Simulation summary

compound	space group	case	theory	remark	result
La2ZnPtO6	R-3	(11-20) surface, 5.7 Å film	WC	-	CBM depth below vacuum 4.74 eV
CuBi2O4	I4/mmm	-	HSE06	-	electronic density of states near the Fermi level (within about 0.2 eV) 0.084 states/eV per atom
Al3AuRu2	P4/mmm	(110)-oriented surface, 4.3 Å thick layer	r2SCAN	-	nearest-neighbor distance averaged over all atoms 2.541 Å; geometric slab thickness excluding atomic radii 2.603 Å; separation of the closest pair of atoms 2.501 Å
InZn2La2	P4/mbm	neutral vacancy on the In sublattice, 30-atom host supercell	r²SCAN+D3(BJ)+SOC	-	electronic density of states near the Fermi level (within about 0.4 eV) 0.774 states/eV per atom
AuPt5	P4/mmm	(110)-oriented surface, 9.9 Å thick layer	HISS	-	theoretical bandgap 0.00 eV
CsCl-type CoSi	Pm-3m	substitutional In on the Co site, 1 out of 16	SevenNet-0 (machine-learned potential)	-	substitution energy E_sub 3.54 eV
Ta2AlO6	P42/mnm	(001) surface, 8.9 Å film	optB88-vdW	-	workfunction 4.72 eV
MoTaSi2C4	P3m1	(11-20)-oriented surface, 7.8 Å thick layer	r2SCAN	-	nearest-neighbor distance averaged over all atoms 1.897 Å; geometric slab thickness excluding atomic radii 6.626 Å; separation of the closest pair of atoms 1.764 Å
CdPb2S2Se	I4/mmm	substitutional Bi on the Pb site, 1 out of 10	BEEF-vdW	doubtful: it includes the strain energy of another functional's geometry	substitution energy E_sub 0.84 eV
AgPdSrBa	F-43m	-	MS1	doubtful: it includes the strain energy of another functional's geometry	E_f -0.33 eV per atom
Rb2HgGeSe4	-	(001) film, about 14 Å thick (on the ordered crystal's own axes), with S for the outermost Se	PBEsol	-	workfunction 5.22 eV
Ni7Co5B4	P1	-	HSE06	doubtful: it includes the strain energy of another functional's geometry	E_f -0.13 eV per atom
Cd2Hg4Se3Te3	Cm	Ga substituting for Hg (next to 2 Se and 2 Te), 1 in 12	BEEF-vdW	-	theoretical energy of the lowest unoccupied state relative to the highest occupied state 0.000 eV
AlIn2P3	Cmc2_1	(110)-oriented surface, 4.0 Å thick layer	PBEsol	-	surface energy γ 0.60 J m-2
W6V5Ta	-	(001)-oriented slab, approximately 13 Å thick, {110} in cubic notation	HSE06	-	theoretical bandgap 0.00 eV
MoGeO4	I4_1md	(110)-oriented surface, 4.5 Å thick layer	r2SCAN	doubtful	largest single-site spin moment (m_max) 0.000 μB